Computed values

Ni6VTi (P-6m2, #187) / DFT (r2SCAN) / shear modulus μ: 97.8 GPa / Young's modulus: 256 GPa / Poisson's ratio σ: 0.31 / crystal density: 8.40 g/cm³ / incompressibility K: 223 GPa / universal anisotropy index (5G_V/G_R + K_V/K_R − 6): 0.39
Ru7W (P-6m2, #187) / DFT (r2SCAN) / shear modulus μ: 198 GPa / Young's modulus: 496 GPa / Poisson's ratio σ: 0.25 / crystal density: 13.4 g/cm³ / incompressibility K: 336 GPa / universal anisotropy index (5G_V/G_R + K_V/K_R − 6): 0.02
HgMgSeS (R3m, #160) / r2SCAN+rVV10 / shear modulus μ: 15.3 GPa / Young's modulus: 42.1 GPa / Poisson's ratio σ: 0.37 / crystal density: 5.44 g/cm³ / incompressibility K: 55.0 GPa / universal anisotropy index (5G_V/G_R + K_V/K_R − 6): 1.4
Ni3Ge4 (C2/m, #12) / DFT (r2SCAN) / shear modulus μ: 54.6 GPa / Young's modulus: 145 GPa / Poisson's ratio σ: 0.33 / crystal density: 7.88 g/cm³ / incompressibility K: 136 GPa / universal anisotropy index (5G_V/G_R + K_V/K_R − 6): 1.5
Ni2Ta4C (Fd-3m, #227) / DFT (r2SCAN) / shear modulus μ: 115 GPa / Young's modulus: 298 GPa / Poisson's ratio σ: 0.30 / crystal density: 14.5 g/cm³ / incompressibility K: 244 GPa / universal anisotropy index (5G_V/G_R + K_V/K_R − 6): 0.01
Ti4Y2Ba6O17 (P63/mmc, #194) / DFT (r2SCAN) / shear modulus μ: 56.2 GPa / Young's modulus: 144 GPa / Poisson's ratio σ: 0.29 / crystal density: 5.37 g/cm³ / incompressibility K: 111 GPa / universal anisotropy index (5G_V/G_R + K_V/K_R − 6): 0.21
Au3PdBa2 (Pmm2, #25) / DFT (r2SCAN) / shear modulus μ: 17.7 GPa / Young's modulus: 47.9 GPa / Poisson's ratio σ: 0.35 / crystal density: 9.65 g/cm³ / incompressibility K: 49.1 GPa / universal anisotropy index (5G_V/G_R + K_V/K_R − 6): 0.58
manganese aluminum (MnAl) (Pmma, #51) / DFT (r2SCAN) / shear modulus μ: 65.7 GPa / Young's modulus: 158 GPa / Poisson's ratio σ: 0.20 / crystal density: 4.84 g/cm³ / incompressibility K: 88.2 GPa / universal anisotropy index (5G_V/G_R + K_V/K_R − 6): 1.1 [measured: MnAl (τ (L1_0), P4/mmm): density = 5.2 g/cm³]